First-principles data

Formula; Symmetry; System; Theory; Remark; Result
interstitial O in amorphous In-Ga-Zn oxide (In:Ga:Zn = 3:1:1); -; at a site where it rests at charge 0 as a peroxide ion, with O bonded to In at 2.19 Å, In at 2.25 Å, and O bonded to Zn at 2.05 Å, In at 2.23 Å, Fermi level at the conduction band minimum, against ½O2; r²SCAN; "a learned potential made the glass; not checked against measurements, and a related check on crystals missed; one site in one model; includes a lasting rearrangement of the glass"; ΔE_f (charge -2) -0.33 eV
the aqueous reaction H2O + SiH(OH)(GeH3)2 → Si(OH)2(GeH3)2 + H2; -; undissociated molecules at 1 mol/L in pure water, no explicit solvent; PBE0-D3(BJ)/SMD//B3LYP-D4; checked against only a few measurements; Gibbs free energy of reaction at 25 °C -67.1 kJ/mol
α-aluminum(III) oxide; R-3c, rhombohedral; aluminum–oxygen divacancy (Vac(Al)–Vac(O)), most stable geometry for each charge state; HSEsol; not checked against measurements; "ε(0/-) − E_v 1.61 eV; linear pressure coefficient of ε(0/-1) − E_VBM 2 meV/GPa; d[E_C − ε(0/-1)]/dP 47 meV/GPa"
reactant complex of the gas-phase insertion Pt(CH3)2(cod) + SiF2 → Pt(SiF2CH3)(CH3)(cod); -; "singlet; cod: 1,5-cyclooctadiene"; PW6B95-D3(BJ)//ωB97X-D3(BJ); not checked against measurements; relative enthalpy ΔH at 298 K (isolated reactants taken as zero) -59.3 kJ/mol
amorphous Ga2O3; -; "O atom (neighbours Ga at 1.85 Å (which has 4 O), Ga at 1.89 Å (4 O), Ga at 2.05 Å (5 O); 3.57 Å from the defect) at an O vacancy (charge 0; the missing O was bonded to 2 Ga; nearest metals Ga at 1.3 Å, Ga at 1.6 Å, Ga at 3.0 Å, Ga at 3.5 Å and Ga at 3.7 Å)"; r²SCAN ΔSCF; "not checked against measurements; a learned potential made the glass; includes a lasting rearrangement of the glass"; ΔE_B(O 1s) with respect to the pristine-film O average -0.24 eV
SiO2 (amorphous, OH-terminated, rearranged) with F substituted for OH at an areal density of 2.8 nm⁻²; -; reaction OH(surface) + HF(g) → F(surface) + H2O(g), A = 1.45 nm² per surface cell; (RPA+rSE)@PBEsol//r²SCAN+rVV10; "not checked against measurements; one patch of a glass that a learned potential made"; average ΔE of reaction over the coverage range from zero to the present coverage -0.37 eV
cobalt disilicide (CoSi2); Fm-3m, cubic; unsupported (111) film with a thickness of 1.84 nm, made, 18 atomic layers, Si termination top and bottom, bulk-truncated d_12(Si–Co) = 0.77 Å, ordered N adatoms (8.2 nm⁻²) on the top face only, 300 K, I ∥ [1-21]; RPBE on rescaled r²SCAN geometries; not checked against measurements; "ballistic conductance per unit width at E − E_F = -0.2 eV 16.3 G₀/nm; ballistic conductance per unit width at E − E_F = -0.1 eV 15.2 G₀/nm; ballistic conductance per unit width at E − E_F = +0.1 eV 14.5 G₀/nm; ballistic conductance per unit width at E − E_F = +0.2 eV 13.4 G₀/nm"
two-HF pathway for Si–O cleavage in the Si(OH)3-OSi(OH)3 model of SiO2 in aqueous solution; -; reactants plus 3 explicit H2O, preformed etchant complex conc. 1 M, associative mechanism; ωB97M-V/SMD//B3LYP-D4; this method missed its lab check; "ΔG‡(25 °C, largest rise from reactants or any earlier minimum) 50.6 kJ/mol; log10 k (Eyring, per bond, k in s⁻¹, 25 °C, 1 M preassociated etchant) 3.9"
(001) face of silicon (2×1 structure, rest of the surface covered with H); -; "band of the wag of SiH2 bonded to two Si (mixed with the bend of SiH bonded to Cl and two Si; one mode per cell) at the reacting site before the step Cl* + H* → HCl(g) (with one atom from each of two neighbouring top atoms that aren't dimerised (SiH-Cl and SiH-H); each site atom also has an outer H), A_cell = 2.4 nm²"; rev-vdW-DF2; -; ν̃_harm 629 cm⁻¹
Ti-site co-substituted α-PbO2-type TiO2 (2 Ga + 2 Sb, 8-f.u. cell); -; minimum-energy configuration among those examined, at zero applied stress; PBEsol; "the same calculation in r2SCAN+rVV10 missed its lab check; these methods wrongly put other TiO2 phases below rutile; the α-PbO2-type cell's phonons weren't tested"; energy relative to rutile 33.5 meV per formula unit
aqueous conversion of [SbF2(OH)(H2O)2] (distorted square pyramidal, singlet) to [SbF2(OH)(H2O)] (seesaw, singlet); -; any H2O consumed or released counted as liquid water; r²SCAN-D4/SMD//B3LYP-D4 with no outer waters; not checked against measurements; Gibbs energy change under standard-state conditions at 25 °C -9.3 kJ/mol
gas-phase reaction CHClBr⁻ → CHBr + Cl⁻; -; -; ωB97M-V//ωB97X-D3(BJ); "not checked against measurements; a ground state's spin is unsure"; fragmentation energy at 0 K 1.60 eV